Simulation summary

4H-SiC [P63mc], Ta on C's site, 4H polytype, quasi-cubic (k) C site, charge +1, Ta relaxed off the site, no free-carrier scattering, 1e20 defects/cm³, averaged over directions by r2SCAN + T-matrix and Boltzmann transport (remark: this method missed its lab check on dopants that give free carriers; the defect's scattering is probably a little low) -> lattice thermal conductivity at 300 K with defect scattering from force-constant changes only 197 W/m-K